Calculations on dissociative ionization of gas-phase VO₂Cl by electron impact to give VO₂⁺ + Cl + 2e⁻ with PBE0-D3(BJ)//ωB97X-D3(BJ) (remark: not checked against measurements) yield a thermodynamic threshold (T = 0 K) of 12.94 eV.

Calculations on the gas-phase EI fragmentation pathway ReOBr + e⁻ → ReO + Br⁺ + 2e⁻ with r2SCAN-D4//ωB97X-D3(BJ) (remark: not checked against measurements; a ground state's spin is unsure; lacks the spin-orbit correction) yield a thermodynamic threshold (T = 0 K) of 16.23 eV.

Calculations on the dissociative attachment process e + C₂HF₅ → F + CF₃CHF⁻ in the gas phase (parent molecule: pentafluoroethane) with ωB97M-V//ωB97X-D3(BJ) (remark: not checked against measurements) yield a thermodynamic threshold (T = 0 K) of 3.53 eV.

With r2SCAN-D4//ωB97X-D3(BJ), we obtain for the gas-phase DEA reaction e⁻ + PI → P + I⁻ (remark: not checked against measurements) a thermodynamic threshold (T = 0 K) of -0.66 eV.